Calculated properties

compound & symmetry & case & theory & remark & result \\
\hline
gas-phase ion-pair formation e⁻ + MoCl3(OMe) → MoCl3⁻ + OCH3⁺ (rearranged) + e⁻ & - & - & r2SCAN-D4//ωB97X-D3(BJ) & not checked against measurements & thermochemical threshold energy at 0 K 8.45 eV \\
the reaction CH3C(C)CH3* → CH3C(C)CH2* + H* on Si-terminated TaSi2(10-12) & - & - & harmonic transition-state theory on optB88-vdW//rev-vdW-DF2 & the same calculation in rev-vdW-DF2 missed its lab check on barriers & log10 of the forward rate constant in s⁻¹ (200 °C) 6.4; log10 of the forward rate constant in s⁻¹ (300 °C) 7.7; log10 of the forward rate constant in s⁻¹ (400 °C) 8.6 \\
isolated Ca⁰–In⁰ atom pair & - & spin treatment: unrestricted, state: lowest found & scalar-relativistic r2SCAN & - & net number of unpaired spins (2 Å apart) 3; net number of unpaired spins (2.2 Å apart) 3; net number of unpaired spins (2.4 Å apart) 3; net number of unpaired spins (2.6 Å apart) 3 \\
α-quartz SiO$_{2}$(0001) terminated by 9.7 geminal silanols per nm², after OH → Cl exchange of 0.7 per nm² & - & reaction OH(surface) + HCl(g) → Cl(surface) + H2O(g), surface area of 1.44 nm² per cell & r2SCAN+rVV10 & not checked against measurements & mean reaction energy (from zero up to this coverage) 0.49 eV \\
SiMe3(NHSiMe3) adsorbed on bare Si(100), with buckled dimers (p(2×2)) & - & not dissociated, surface concentration 0.85E14 cm-2 & r2SCAN+rVV10 & at best metastable, as a reacted form is lower in r2SCAN+rVV10 & deformation energy of the surface 0.66 eV; deformation energy of the adsorbate 0.73 eV; interaction energy of the deformed adsorbate and surface -2.52 eV; nonlocal dispersion term of the adsorption energy -0.61 eV \\
Cu substituting for Ni at the Σ3 (111)[1$\bar{1}$0] symmetric tilt grain boundary in CsCl-type NiAl & - & boundary loaded with 1.76 solute atoms per nm² & LAK + Landauer transport & the same calculation in r2SCAN missed its lab check on pure metals' clean boundaries; may not be converged & specific resistance added to the clean boundary's 0.012 fΩ m²; specific resistance 0.730 fΩ m²; mean electron reflection probability 44.0 %; Landauer conductance per area 0.6035 ×10¹⁵ S/m² \\
non-polar Pbcn phase of Hf$_{0.5}$Zr$_{0.5}$O$_{2}$ with 12.5% of the cations replaced by Sn & - & stress-free, Hf$_{14}$Zr$_{14}$Sn$_{4}$O$_{64}$ SQS supercell, one configuration & HSE06 on r2SCAN+rVV10 geometries & not checked against measurements & calculated band gap (counting any defect levels) 5.79 eV \\
bare Ru(0001) & - & ordered monolayer of the thiol C7H8S (R-SH → RS* + ½ H2, R = benzyl), 3.97 molecules per nm², 2 per cell & BEEF-vdW on rev-vdW-DF2 geometries & this kind of calculation missed its lab check; such changes were mostly too negative & change in work function on coating -1.74 eV \\
hafnon (hafnium silicate) & - & vacancy–vacancy defect pair (VHf–VO), lowest-energy configuration for each charge state & HSE06 hybrid DFT & not checked against measurements & relaxation volume (charge -2, Fermi level at the valence band top) 9.8 Å³; relaxation volume (charge -2, Fermi level at the conduction band bottom) 1.9 Å³; slope of the formation energy with tensile biaxial strain in the (001) plane (charge -2, Fermi level at the valence band top) -105 meV/%; slope of the formation energy with tensile strain under uniaxial stress along [100] (charge -2, Fermi level at the valence band top, minimum over orientations) -86 meV/%; slope of the formation energy with tensile strain under uniaxial stress along [100] (charge -2, Fermi level at the valence band top, maximum over orientations) -14 meV/% \\
bilayer of a-Al$_{2}$O$_{3}$ on top of a-InGa$_{3}$Zn$_{2}$O$_{8}$ & - & Ga atom (bonded to 4 O at 1.79 to 1.95 Å; 2.2 Å from the defect's centre; 0.4 Å into the amorphous InGa3Zn2O8 from the interface) at an O vacancy with added 2 H (charge +4; 1.1 Å into the amorphous Al2O3 from the interface) in a stack & PBEsol ΔSCF on HSE06 geometries & atoms' shifts narrowly missed their lab check; one small model of the interface; includes a wider rearrangement of the stack; atoms move off their sites; the passivant doesn't stay bonded at the defect & core-level Ga 2p binding-energy shift (relative to the same atom without the defect) 0.90 eV; initial-state part of the Ga 2p shift (relative to the same atom without the defect) 0.84 eV; final-state (screening) part of the Ga 2p shift (relative to the same atom without the defect) 0.06 eV \\
isolated Au⁰–Hg⁰ atom pair & - & lowest-energy state found, with respect to the isolated atoms & scalar-relativistic r2SCAN & not checked against measurements & interaction energy (0.45 Å apart) 8231.8 eV; interaction energy (0.5 Å apart) 5718.5 eV; interaction energy (0.6 Å apart) 2991.2 eV; interaction energy (0.7 Å apart) 1684.3 eV; interaction energy (0.8 Å apart) 990.0 eV; interaction energy (0.9 Å apart) 602.9 eV \\
reaction [Au(H$_{2}$O)$_{4}$]³⁺ + C$_{2}$H$_{3}$O$_{2}$⁻ ⇌ [Au(C$_{2}$H$_{4}$O$_{2}$)(OH)(H$_{2}$O)$_{2}$]²⁺ + H$_{2}$O in aqueous solution & - & ligand, in any protonation state: acetate & LC-ωPBE-D3(BJ)/SMD//B3LYP-D4 with no outer waters & the same calculation in ωB97M-V/SMD missed its lab check; the method's mean absolute error on like measurements is 8.8 log units & log10 of the binding constant at 25 °C 27.2 \\
HfO$_{2}$($\bar{1}$11) (monoclinic, hydroxylated, 2.3 terminal OH nm⁻² + 2.3 bridging OH nm⁻²) & - & C atom (in C7H9Ru; bonded to 2 H and 2 C) of the adsorbed product of the step O-H* + Ru(EtCp)(dmpd) → O-Ru(EtCp)* + Hdmpd (dmpd = 2,4-dimethylpentadienyl), surface coverage 0.76 nm⁻² & r2SCAN ΔSCF on r2SCAN+rVV10 geometries & not checked against measurements; the product may have lower forms & core-level C 1s binding-energy shift (relative to C bonded to 2 H and 2 C in gaseous Ru(EtCp)(dmpd)) -0.21 eV; initial-state part of the C 1s shift (relative to C bonded to 2 H and 2 C in gaseous Ru(EtCp)(dmpd)) 0.63 eV; final-state (screening) part of the C 1s shift (relative to C bonded to 2 H and 2 C in gaseous Ru(EtCp)(dmpd)) -0.84 eV \\
InGaZnO4 & P2/m & Au on Ga's site, with its cations ordered, net spin 0 μB at charge 0 and 1 μB at charge -1 & r2SCAN meta-GGA & this method missed its lab check & transition level above valence band (0/-1) 1.66 eV; transition level below conduction band (0/-1) 0.13 eV \\
RhO–acac bond cleavage in RhO(acac)*, leaving RhO* and acac*, on Rh(111) & - & acac: acetylacetonate & RPBE//rev-vdW-DF2 & this method puts whole depositions too far uphill & reaction energy (each species adsorbed separately) 0.99 eV \\
non-crystalline SiCN hydrogenated to 21 at.% H (cell formula Si$_{46}$N$_{32}$C$_{26}$H$_{28}$) & - & reaction Si-H + NH3 → Si-NH2 + H2 of one molecule with one Si-H bond, r(Si–H) = 1.49 Å, one bond selected for low E$_{TS}$, attacked Si CN = 1 (H) + 3 (C), leaving H CN = 1 (Si) & rev-vdW-DF2 on r2SCAN+rVV10 geometries & barely checked against measurements; the glass is a bond-switching model; other bonds change too; this glass's gap and easiest reactions may be those of defects; probably about 0.2 eV too low, to judge by coupled cluster on molecules; the highest of 2 saddles & transition-state energy (relative to the free gas and the empty glass) 0.95 eV; activation barrier (from the molecule's lowest state beside the bond) 1.28 eV \\
polar orthorhombic (space group No. 29) ZrO$_{2}$ with Y on 6.25% of cation sites, compensating V_O on 1.56% and uncompensated V_O on 1.56% of O sites & - & mechanically free, single Zr$_{30}$Y$_{2}$O$_{62}$ SQS, monodomain, long axis as 1, polarization as 3, sign of P taken from the fluorite reference & HSE06 hybrid DFT & not checked against measurements & elastic constant C44 81 GPa; elastic constant C55 69 GPa; elastic constant C66 103 GPa \\
C14 Zn$_{2}$Ti & - & - & optB88-vdW//rev-vdW-DF2 & not checked against measurements & energy of formation -0.19 eV per atom \\
gaseous RuF5 & - & - & PBE0-D3(BJ) & - & energy of the broken-symmetry doublet relative to the quartet 58.3 kJ/mol \\
uncovered (0001) face of cobalt & - & O atom (bonded to C, and to 3 Co of the surface) of intact adsorbed MeCHO, surface coverage 1.19 nm⁻² & r2SCAN on r2SCAN+rVV10 geometries & - & Bader charge of O (ground state) -1.13 e; Bader charge of O (with the core hole, counting its charge) -0.75 e; adsorbate's gain of Bader electrons with the core hole (which overstates the charge transfer) 0.77 \\
N on S's site in free-standing monolayer PdS2 (pentagonal) & - & - & rev-vdW-DF2 & - & most stable charge with Fermi level in mid gap 0.00 e \\
AuCu3-type YIn3 & Pm-3m & r2SCAN structure & DFT (PBEsol) & - & product ρλ of resistivity and mean free path (constant mean free path) 11.2 ×10⁻¹⁶ Ω m² \\
the reaction AlBr2Cl* → AlBr2* + Cl* on Al-terminated Al3Ta(110) & - & - & harmonic transition-state theory on RPBE//rev-vdW-DF2 & no saddle was found on the path & log10 of the forward rate constant in s⁻¹ (200 °C) 10.2; log10 of the forward rate constant in s⁻¹ (300 °C) 10.9; log10 of the forward rate constant in s⁻¹ (400 °C) 11.3; log10 of the reaction probability per collision from the gas (300 °C) 0.0 \\
rutile TiO2 with 1 In for Ti and 1 Ta for Ti in 8 formula units & - & lowest arrangement found, stress-free, space group Cm, the ideal rutile cell's axes a ≤ b & DFT-LDA & the same calculation in r2SCAN+rVV10 missed its lab check; functionals give different space groups; the cell is polar, so this may be a frozen ferroelectric's response; undoped rutile TiO2 comes out much too soft & soft-mode frequency along a 34 cm-1; soft-mode frequency along b 34 cm-1; soft-mode frequency along c 93 cm-1; soft-mode share of the ionic permittivity along a 0.43; soft-mode share of the ionic permittivity along b 0.43; soft-mode share of the ionic permittivity along c 0.37 \\